{"compound": "FeCo₃", "space_group": "P4/mmm", "method": "r²SCAN", "heat of formation [eV/atom]": -0.10}
{"compound": "PbTcO₄", "space_group": "I4₁/a", "method": "r²SCAN", "energy gain of the FM state over the most stable alternative spin configuration [meV per magnetic atom]": -15}
{"compound": "Pd₆TlAl", "space_group": "P4/mmm", "method": "r²SCAN", "volume [A^3/atom]": 15.5}
{"compound": "EuCl2·2H2O", "space_group": "C2/m", "method": "r2SCAN+rVV10", "remark": "the magnetic order is undecided", "maximum local magnetic moment [Bohr magnetons]": 6.76, "spontaneous magnetization [T]": 0.57, "energy gain of the FM state over the most stable alternative spin configuration [meV per magnetic atom]": 0.0}
{"compound": "LaAuSn", "space_group": "P6₃mc", "method": "r²SCAN", "calculated density [g/cm^3]": 9.18, "energy relative to competing phases [meV per atom]": 16, "atomization energy per atom [eV/atom]": 4.48, "DOS at the Fermi level [per eV per atom]": 0.08}
{"compound": "Nb2I5Br3", "space_group": "P1", "method": "r2SCAN+D4", "heat of formation [eV/atom]": -0.76}
{"compound": "KLa2I5", "space_group": "I4/mcm", "method": "HSE06+D3", "magnetic moment [μ_B/atom]": 0.00}
{"compound": "PtBe₅", "space_group": "P6₃mc", "method": "the RPA on formation and cohesion (on PBEsol's orbitals)", "ACFDT-RPA formation energy [eV/atom]": -0.47}
{"compound": "RbAl(SO₄)₂", "space_group": "P3̄", "method": "r2SCAN+rVV10", "heat of formation [eV/atom]": -2.11}
{"compound": "NaLi4TaO5", "space_group": "C2/m", "method": "r²SCAN", "volume [A^3/atom]": 10.4}
{"compound": "Tl₂PbSiTe₄", "space_group": "I4̄2m", "method": "r2SCAN+rVV10", "calculated density [g/cm^3]": 7.24, "energy relative to competing phases [meV per atom]": 16, "atomization energy per atom [eV/atom]": 3.13}
{"compound": "NiVO(PO₄)", "space_group": "C2/c", "method": "PBE+U", "calculated density [g/cm^3]": 4.05}